Calculated properties

monoclinic HfY2MgO6 in P2_1/c was studied in MACE-MPA-0 (machine-learned potential) (remark: without LO-TO splitting), where its top optical phonon equals 664 cm⁻¹.

Within r2SCAN-L, cubic ScRa2SbO6 in Fm-3m is found to have a volume of 14.5 Å³ per atom.

Within r2SCAN+SOC, rhombohedral SnLiS2 in R-3m (remark: doubtful: it includes the strain energy of another functional's geometry) is found to have an energy of formation of -0.83 eV per atom.

Within r2SCAN+rVV10, the Ni(Zn) defect (5-fold site) in orthorhombic Zn3AgAu4Sr2 in C222 (on 1 of 9 sublattice sites) is found to have a density of states within about 0.4 eV of the Fermi level of 0.398 states/eV per atom.

The Sb(Te) defect (site 5 of 5) in trigonal Hf3STe5 in P3m1 (on 1 of 20 sublattice sites) was studied in r2SCAN+D3(BJ), where its substitution energy equals 1.62 eV.

The Mo(Al) defect in chalcopyrite silver aluminum sulfide (on 1 of 10 sublattice sites) was studied in PBEsol+DMFT, where its largest lasting moment of a d shell in the paramagnet equals 1.077 μB and its largest instantaneous moment of a d shell equals 1.705 μB.

Within MACE-MPA-0+D3(BJ) (machine-learned potential), the v(K)× defect in orthorhombic AgKCsSb in Ama2 (32-atom cell, μi = μi(pure element)) is found to have a defect formation energy of 1.19 eV.

The Sn(Si) defect in orthorhombic Ti2SiGe3 in C222 (on 1 of 6 sublattice sites) was studied in r2SCAN, where its density of states within about 0.4 eV of the Fermi level equals 0.370 states/eV per atom.

The Sb(Cd) defect in tetragonal Zn3CdO4 in I-42m (on 1 of 4 sublattice sites) was studied in r2SCAN (remark: doubtful), where its substitution energy equals 1.99 eV.

Within HSE06, the (010) surface of Zr2CoNi in P21/m (6.0 Å film) is found to have a density of states within about 0.2 eV of the Fermi level of 0.529 states/eV per atom.

Within HSE06, the Sn(Ta) defect in orthorhombic MnNbTaB4 in Imm2 (on 1 of 5 sublattice sites) is found to have a density of states within about 0.4 eV of the Fermi level of 0.193 states/eV per atom, a spin polarisation near the Fermi level of 1.79 %, a net spin moment of the cell of 13.77 μB and a largest spin moment on one atom of 3.180 μB.

Within PBEsol, the (10-10) face of hexagonal dizirconium silicide (Zr2Si) in P-62m (slab thickness = 6.3 Å) is found to have a surface energy of 2.22 J/m².

orthorhombic Cd3STe2 in Imm2 was studied in PBEsol, where its volume equals 30.9 Å³ per atom.

A (001)-oriented slab of Nb3Ti3Zr (thickness t ≈ 15 Å (ordered-cell indices)) was studied in r2SCAN, where its work function equals 3.25 eV.

The Zn(In) defect in orthorhombic InZr4N2 in Cmcm (on 1 of 4 sublattice sites) was studied in PBEsol (remark: doubtful: it relaxed to a cell whose proportions differ from the given one's by over 8%), where its substitution energy equals -0.21 eV.

The (001) surface of CaNiGa2 in Cmcm (6.9 Å film) was studied in optPBE-vdW, where its calculated band gap equals 0.00 eV.

A (111)-oriented slab of In2La6N (thickness ≈ 12 Å, indices referred to the ordered cell, Ga substituted for the outermost In) was studied in PBEsol, where its mean distance to the nearest neighbour equals 2.666 Å, its height between the outermost atoms equals 8.651 Å and its distance from a replaced site to the nearest atom of the rest of the film equals 3.264 Å.

Within PBEsol, the (100) face of orthorhombic PbTe2 in Pnnm (slab thickness = 9.2 Å) is found to have a mean distance to the nearest neighbour of 2.888 Å, a distance between the film's outermost nuclei of 7.804 Å and a shortest distance between two atoms of 2.684 Å.

Within PET-MAD-S 1.6 (machine-learned potential), the (110) face of tetragonal Al2Ru3TaTi4 in P4mm (slab thickness = 8.5 Å) is found to have a surface energy of 2.10 J/m².

Within r2SCAN, the Sn(Ga) defect (site 5 of 7) in monoclinic AlGa7Sb8 in Cm (on 1 of 21 sublattice sites) is found to have a lattice constant a of 7.581 Å, a lattice constant b of 4.373 Å, a lattice constant c of 28.48 Å, a mean distance from the doped site to its 4 nearest neighbours of 2.840 Å and a change in volume per atom of 1.743 %.

Within PET-OMat-S (machine-learned potential), the Fe(Rh) defect (14-fold site) in rhombohedral Pt3RhSc3 in R-3 (on 1 of 4 sublattice sites) is found to have a substitution energy of 1.19 eV.

orthorhombic BeLi2Si in Imm2 was studied in PBEsol, where its volume equals 11.8 Å³ per atom.

Within TM, the v(Ca)× defect (5-fold site) in tetragonal PdCa3Ba in I4mm (25-atom cell, μi = μi(pure element)) (remark: doubtful: it includes the strain energy of another functional's geometry) is found to have a defect formation energy of 1.07 eV.

Within SevenNet-l3i5+D3(BJ) (machine-learned potential), the Pt(Cd) defect in stannite CdCu2SiTe4 (on 1 of 4 sublattice sites) is found to have a substitution energy of 0.95 eV.

Within r2SCAN+SOC, the (110) surface of TiRuRhZn in F-43m (10.6 Å film) is found to have a surface energy of 2.13 J/m².

Within HSE06, the (100) face of tetragonal Al4InN5 in I-4 (slab thickness = 3.5 Å) is found to have a surface energy of 3.38 J/m².

tetragonal Ca4SrBaP2Sb2 in I4mm was studied in r2SCAN, where its volume equals 36.9 Å³ per atom.

Within PBEsol, the (010) face of orthorhombic Mo8W3Nb in Cmmm (slab thickness = 9.4 Å) is found to have a calculated band gap of 0.00 eV.

The Ag(Cu) defect (site 1 of 2) in orthorhombic Cu3SrO4 in Cmmm (on 1 of 12 sublattice sites) was studied in PBEsol+DMFT, where its largest lasting moment of a d shell in the paramagnet equals 0.563 μB and its largest instantaneous moment of a d shell equals 0.911 μB.

Within r2SCAN, the (10-10) face of hexagonal Ga3CoZr2 in P6_3/mmc (slab thickness = 13.5 Å) is found to have a work function of 3.68 eV.

The Sc(Zr) defect (14-fold site) in orthorhombic SnAl2Zr5 in Fmmm (on 1 of 20 sublattice sites) was studied in r2SCAN, where its density of states within about 0.4 eV of the Fermi level equals 1.094 states/eV per atom.

The Y(Ta) defect in cubic tantalum (Ta) in Im-3m (on 1 of 32 sublattice sites) was studied in HSE06, where its density of states within about 0.4 eV of the Fermi level equals 1.073 states/eV per atom.